Formula  Space group  Functional  Calculated min. direct gap [eV]
InSi3N5  Cc  r²SCAN  3.02